Compound; Symmetry; System; Functional; Remark; Work function [eV]
AlAuTi; -; (112̄0) slab, roughly 9 Å in thickness, outermost Al sites occupied by In; DFT-HSE06; -; 4.58
N₂TaW(010) surface; Cmc2₁; 8.7 Å thick film; r²SCAN+D3(BJ); -; 4.58
MgTi2Mo; -; (110) film, about 9 Å thick (on the ordered crystal's own axes), with Ca for the outermost Mg; MGGAC; -; 3.49
HfS₂Se₂Ta; C2/m; two-dimensional crystal, number of layers: 2; r²SCAN+D3(BJ); doubtful; 5.07